DFT-r2SCAN run on Ba4SiGeO8 in Pmn2_1 (remark: doubtful: the cell and its end members may not have kept one structure) finished: mixing energy relative to Ba2SiO4 and Ba2GeO4 in the Pnma structure = 3.116 meV atom⁻¹